Simulation summary

Within hybrid DFT (HSE06), Si on B's site next to a vacancy of N in h-BN [P63/mmc] (at the measured lattice, charge -1, spin 1/2, about C2 symmetry, nucleus: B with 3 N at 1.45 to 1.48 Å, 3.58 Å from the atom with the most spin) (remark: in a test radical the isotropic part was over 25% off the all-electron value) is found to have an isotropic ¹¹B hyperfine coupling a of 0.95 MHz and an axial ¹¹B hyperfine coupling b (A∥ = a + 2b) of 1.17 MHz.
the aqueous oxidation of the Si-Sb bond of SiF3-SbH2 (a cluster model of antimony-doped silicon) by H2O2 (3 further explicit waters, etchant at 1 mol/L, multistep oxidation) was studied in PBE0-D3(BJ)/SMD//B3LYP-D4 (remark: this method missed its lab check), where its Gibbs energy barrier at 25 °C (largest rise from the reactants or any minimum reached first) equals 42.9 kJ/mol and its log10 of the Eyring rate per bond in s⁻¹ (25 °C, 1 mol/L of etchant) equals 5.3.
Within DFT (r2SCAN), Ge diffusion by exchange with a vacancy in TaN [P-62m, no. 189] (on Ta's site, paired with a vacancy of Ta) (remark: this method missed its lab check; may not be converged with the cell's size; a structure wasn't relaxed in its final electronic state) is found to have an activation energy of diffusion at a fixed vacancy concentration of 4.29 eV.
Lu-doped polar orthorhombic ZrO2 (Pca2₁) with Lu on 6.25% of cation sites and charge-compensating vacancies on 1.56% of O sites ((001) film at +2% biaxial strain, one quasi-random Zr30Lu2O63 cell, uniform polarization reversal through the tetragonal structure) was studied in r2SCAN+rVV10 (remark: the tetragonal structure is no minimum here, so the path may pass by others), where its volume per cation site (at the transition state) equals 35.14 Å³ and its calculated band gap (at the transition state) equals 4.13 eV.
Within HSE06 on r2SCAN geometries, an O atom (neighbours Ga at 1.80 Å (which has 4 O), Ga at 1.85 Å (4 O), In at 2.22 Å (6 O); 3.24 Å from the defect) at an O vacancy holding one H (charge +1; as H on metal; the missing O was bonded to 3 Ga; nearest metals Ga at 1.9 Å, Ga at 1.9 Å, Ga at 2.6 Å, In at 3.2 Å and Ga at 3.3 Å) in amorphous In-Ga oxide (In:Ga = 1:2) (remark: such values missed their lab check; a learned potential made the glass; the sign means little, as η is near 1) is found to have a quadrupole coupling C_Q of ¹⁷O of -4.21 MHz and a field-gradient asymmetry η of 0.94.
Within r2SCAN+rVV10, a C atom (in CO; bonded to O, and to 4 W of the surface) of the adsorbed product of the step W(CO)5* → W(CO)4* + CO* (earlier: W(CO)6 dissociates at its bond to CO) on bare W(110) slab (coverage 0.88 per nm²) (remark: the product may have lower forms) is found to have a bond length C-O of 1.25 Å, a shortest bond length C-W (to the surface) of 1.98 Å, a longest bond length C-W (to the surface) of 2.75 Å and a height above the adsorbate-free surface's top heavy atom of 1.5 Å.
Al migration along the N-terminated Ir(111)/TiN(111) coincidence interface (matched at 16:13 surface cells, rotated by 13.9°, TiN strained by 0.8% and 0.8%) was studied in DFT (PBEsol) (remark: the same calculation in r2SCAN missed its lab check; an idealized interface), where its segregation energy from its most stable site in bulk Ir (negative if bound) equals -1.08 eV.
Within harmonic transition-state theory on RPBE//rev-vdW-DF2, the reaction Pt(CH2CHCH2)2* → Pt(CH2CHCH2)(CH2CHCH)* + H* on Si-terminated PtSi(011) (axes b < a < c) precovered with 3.8 CH2CHCH2 per nm² (1.58 nm² cell) (remark: the layer rearranges into a higher form than its reference, and a lower one may exist; may be too fast, as any rise to the separated fragments isn't counted) is found to have a log10 of the forward rate constant in s⁻¹ (200 °C) of -4.6, a log10 of the forward rate constant in s⁻¹ (300 °C) of -1.5 and a log10 of the forward rate constant in s⁻¹ (400 °C) of 0.7.
Within HISS, an Au-on-Ti substitution (AuTi) in tetragonal SrTiO3 (net spin 0 μB at charge +1 and 1 μB at charge 0) (remark: one charge is never the lowest (negative U); depends on the cell's size; may include a distortion of the host itself; such values missed their lab check) is found to have a relaxation energy (charge +1, from the geometry of charge 0) of 1.50 eV, a Huang Rhys factor (charge +1, from the geometry of charge 0) of 34, an effective phonon energy (charge +1, along the +1/0 configuration coordinate) of 38 meV, a relaxation energy (charge 0, from the geometry of charge +1) of 1.54 eV, a Huang Rhys factor (charge 0, from the geometry of charge +1) of 35 and an effective phonon energy (charge 0, along the +1/0 configuration coordinate) of 38 meV.
Within r2SCAN on HSE06 geometries, a substitutional Zn impurity (ZnC) in diamond (C) (charge +1, spin 3/2, about Td symmetry, nucleus: C with 4 C at 1.53 to 1.54 Å, 2.33 Å from the atom with the most spin, mean of 12 alike) (remark: in a test radical the isotropic part was over 25% off the all-electron value) is found to have an isotropic ¹³C hyperfine coupling a of 8.75 MHz and an axial ¹³C hyperfine coupling b (A∥ = a + 2b) of 1.95 MHz.
The band of the Si-O stretch of OH bonded to Si (mixed with the motion of the slab's own bonds; the lower in wavenumber of 2 such; 2 modes per cell) at the reacting site after the step O-H* + SiMe3(NC4H8) → O-SiMe2(NC4H8)* + CH4 on α-cristobalite SiO2(101) surface with 4.9 single silanol groups per nm² (1.6 nm² cell) was studied in DFT (PBEsol) (remark: not checked against measurements; the product may have lower forms; rough, from few k-points), where its infrared intensity (per cell, summed over both in-plane directions) equals 270 km/mol.
Within r2SCAN-D4/SMD//B3LYP-D4, Si-Si bond cleavage in Si(SiH3)F2-SiH3 (a cluster model of silicon) by HF2⁻ in aqueous solution (4 further explicit waters, etchant at 1 mol/L, associative path) (remark: this method missed its lab check) is found to have a Gibbs energy barrier at 25 °C (largest rise from the reactants or any minimum reached first) of 45.0 kJ/mol and a log10 of the Eyring rate per bond in s⁻¹ (25 °C, 1 mol/L of etchant) of 4.9.
the Mn dopant at a symmetric tilt grain boundary in bcc Mo (Σ17, boundary plane (530), rotation axis [001]) (substituting for Mo, 1.15 solute atoms per nm²) was studied in DFT (r2SCAN), where its shortest Mn-Mo distance equals 2.45 Å, its Bader charge of the Mn solute equals 0.03 e and its expansion normal to the boundary, relative to the clean one equals -0.03 Å.
An In atom (bonded to 6 O at 2.09 to 2.22 Å) in non-crystalline In-Ga oxide of metal composition In:Ga = 3:1 (defect-free, quenched sample 7) was studied in r2SCAN with semicore states (remark: such values missed their lab check, which had only other elements; a learned potential made the glass), where its quadrupole coupling C_Q of ¹¹⁵In equals 178 MHz.
A Co-on-La substitution (CoLa) in A-type La2O3 (net spin 6 μB at charge +2 and 5 μB at charge +1) was studied in hybrid DFT (HSE06) (remark: the same atoms are lower as another defect; the spin is unsure; the host also self-traps holes; from an extrapolated curve; such barriers missed their lab check, and real ones can be far lower), where its classical capture barrier from the configuration-coordinate curves (hole capture at charge +1) equals 0.04 eV and its Marcus capture barrier (hole capture at charge +1) equals 0.05 eV.
the reaction Rh(CH2CHCH2)(CO)2* → Rh(CO)2* + CH2CHCH2* on Al/Rh-terminated RhAl(110) precovered with 5.9 CH3 per nm² (1.01 nm² cell) was studied in rev-vdW-DF2 (remark: this method missed its lab check on clean surfaces' barriers; the barrier may be too high, as the path starts above the reactants' lowest state; the layer rearranges into a higher form than its reference, and a lower one may exist; the saddle is mainly another motion than the bond's breaking), where its activation barrier from the adsorbed reactant equals 1.85 eV, its energy of the transition state relative to the gas-phase reactant equals -0.32 eV and its energy of the transition state less that on the clean surface, both relative to the gas equals 2.11 eV.